Computed values

We ran DFT-r2SCAN on a neutral H interstitial in Sr2Zn4GeSi3 (space group P-4m2) (30-atom cell) and found that its average DOS within approximately ±0.4 eV of the Fermi level is 0.175 states/eV per atom. When the (110) surface of orthorhombic YbBr2 (space group Pnnm, No. 58) (9.3 Å thick film) is calculated with sX-LDA (remark: 4f levels left out), the calculated minimum direct energy gap is 4.935 eV.